Q: What does WC give for ordered HTa₀.₅Nb₀.₅O₃ [R-3, No. 148]?
A: The hole mass (harmonic mean over directions) is 0.760 m_e.

Task: estimate the mBJ result for ordered PbZr₀.₅Ti₀.₅O₃ [Amm2, No. 38].
Answer: hole mass (harmonic mean over directions) 0.666 m_e

Task: estimate the AM05 result for Sn3SiO8 [Cmmm] (at 15 GPa).
Answer: hole mass (harmonic mean over directions) 1.444 m_e

Task: estimate the DFT-PBE result for defect chalcopyrite ZnGa2Se4 [I-4] (+3% biaxial strain in the (001) plane).
Answer: hole mass (harmonic mean over directions) 0.367 m_e, energy relative to the unstrained cell 6.691 meV/atom and mean in-plane stress, positive in tension 1.438 GPa